Calculations on the reaction O-Ge(OMe)3* + Sb(SiMe3)3 → O-Ge(OMe)2(Sb(SiMe3)2)* + SiMe3(OMe) (ligand swap with a co-reactant; following O-H* + Ge(OMe)4 → O-Ge(OMe)3* + MeOH; the grafted Ge is bonded to one O of the surface) on α-cristobalite SiO2(101) with 4.9 single silanols per nm² (1.63 nm² cell) with RPBE//r2SCAN+rVV10 (remark: not checked against measurements) yield an activation energy from the adsorbed state of 1.25 eV, a ΔE_TS with reactants at infinite separation as reference of 1.88 eV, a reverse barrier height with respect to the products in their adsorbed state of 2.46 eV and an overall activation energy, largest rise from any state to a later one, with desorption included of 1.88 eV.